Simulation summary

MnLiCl₃ in C2/m by hybrid DFT (HSE06) -> theoretical E_g 5.30 eV
MnCa₄Se₅ in I4̄ by hybrid DFT (HSE06) -> theoretical E_g 3.41 eV